## Sb2O3 (space group Fd-3m)
r2SCAN+D4 results
total magnetic moment per atom: 0.00 μ_B/atom

## La3BN2(CN2)3 (space group P2/m)
r2SCAN meta-GGA results
V/N: 17.9 A^3/atom

## Os2Sb3AsTe2 (space group P-1)
r2SCAN+rVV10 results
mass per unit volume: 9.15 g/cc
E_coh per atom: 4.32 eV atom⁻¹
D(E_F): 0.00 per eV per atom

## rutile-type manganese(II) fluoride, element: Mn
PBEsol+U+V results
mean Hubbard parameter U from linear-response calculations: 5.67 eV
average metal–ligand intersite Hubbard V from linear response: 1.07 eV
d character of the VBM (PBEsol+U+V): 52 %

## YCu5O8Cl (space group Immm), element: Li
r2SCAN meta-GGA results
mean binding energy of lithium in the interstices: 4.43 eV atom⁻¹
mean lithium intercalation potential: 4.43 V
ΔV/V_0 on Li insertion: 1.1 %
energy above the convex hull of competing phases when fully loaded with lithium: 25 meV/atom
average voltage V_ave on Li uptake: 4.43 V

## K2CuI4 (space group P4/mmm)
a learned potential, which relaxed it where DFT didn't results
volume of the structure optimised with an ML potential alone: 39.98 A^3/atom
energy of formation from structural optimisation using only a machine-learning force field: -0.987 eV atom⁻¹
energy relative to competing phases after MLIP-only relaxation: 78 meV/atom

## ZrNCl (space group R-3m)
DD-r2SCANH with spin-orbit coupling results
minimum direct energy gap less the fundamental gap with the dielectric-dependent hybrid DD-r²SCANH: 0.46 eV

## LaRhAsO (space group P4/nmm)
DFT (PBE) results
total magnetic moment per atom: 0.00 μ_B/atom

## CsNaFeO3 (space group C2/c)
r2SCAN+U results
mass per unit volume: 4.68 g/cc
energy relative to competing phases: 42 meV/atom

## CsAu3S2 (space group P-3m1)
r2SCAN meta-GGA results
formation energy: -0.57 eV atom⁻¹

## V2AlB6 (space group P6/mmm)
DFT (PBE) results
formation energy: -0.48 eV atom⁻¹

## BaSrAl8Te14 (space group P1)
DD-r2SCANH with spin-orbit coupling results
minimum direct energy gap less the fundamental gap with the dielectric-dependent hybrid DD-r²SCANH: 0.00 eV

## C2H2N3Cl (space group P21)
r2SCAN+D4 results
computed minimum direct energy gap: 4.43 eV

## Zn(OH)2 (space group Cmc21)
r2SCAN+rVV10 results
computed minimum direct energy gap: 2.83 eV

## K2IrAt6 (space group P4/mnc)
r2SCAN+rVV10 results
mass per unit volume: 7.28 g/cc
energy relative to competing phases: 54 meV/atom
D(E_F): 0.49 per eV per atom

## AgPtF6 (space group P-1)
r2SCAN+rVV10 results
total magnetic moment per atom: 0.00 μ_B/atom

## Ti2RhIrBi2 (space group P-4m2), compare: mixture
RPBE results
V_RPBE: 21.20 A^3/atom
RPBE formation energy: -0.462 eV atom⁻¹

## CePt4B (space group P6/mmm)
DFT (PBE) results
mass per unit volume: 15.44 g/cc
energy relative to competing phases: -9 meV/atom
E_coh per atom: 6.23 eV atom⁻¹
D(E_F): 1.23 per eV per atom

## K2Mn5S6 (space group F222)
r2SCAN meta-GGA results
computed band gap E_g: 1.69 eV

## MgPtBr4 (space group P-42c)
HSE06 hybrid DFT results
V/N: 30.7 A^3/atom

## Cs2HgSnPo4 (space group I-42m)
HSE06 hybrid DFT results
computed minimum direct energy gap: 1.36 eV

## C8H8S3 (space group P1)
r2SCAN+D4 results
V/N: 12.2 A^3/atom

## Ra3BiO3Br3 (space group Pnma)
HSE06 hybrid DFT results
computed band gap E_g: 4.86 eV

## TlLuZr3S8 (space group Cm)
r2SCAN+rVV10 results
bulk modulus: 47 GPa

## Tl2MnPdCl6 (space group R32)
r2SCAN+U results
total magnetic moment per atom: 0.00 μ_B/atom

## NiO2 (space group Cmce)
r2SCAN+rVV10 results
total magnetic moment per atom: 0.00 μ_B/atom

## WMn2Co4Ge (space group P4/mmm)
r2SCAN meta-GGA results
mass per unit volume: 10.22 g/cc
E_coh per atom: 4.80 eV atom⁻¹
D(E_F): 0.44 per eV per atom

## Ba3SrCuO5 (space group Imm2)
r2SCAN meta-GGA results
computed band gap E_g: 1.07 eV

## NbSeBr (space group P-4m2)
r2SCAN+rVV10 results
V/N: 23.8 A^3/atom

## PbO (space group P4/nmm)
DFT (PBE) results
total magnetic moment per atom: 0.00 μ_B/atom

## LaCuS2 (space group P21/c)
an optimally tuned hybrid (PBE-based, with a spin-orbit correction) results
excess of the minimum direct energy gap over E_g as predicted by the optimally tuned hybrid: 0.00 eV

## Rb2MnCl5 (space group P4/mmm)
r2SCAN+U results
maximum magnetic moment on an individual atom: 3.78 μ_B
magnetic polarization J: 0.00 T
magnetic energy difference ΔE = E_other − E_FM (lowest-energy other order): -53 meV per magnetic atom